DFT results

bare Ru(10-10), MoF6 adsorbed, 0.92 nm² cell by r²SCAN+rVV10 (remark: r2SCAN+rVV10's magnetism here may be an artefact) → minimum Mo(molecule)–Ru(surface) distance 2.69 Å, minimum F(molecule)–Ru(surface) distance 2.04 Å, maximum Mo-F bond elongation upon adsorption 16 %, net Bader charge of the adsorbed molecule -1.39 e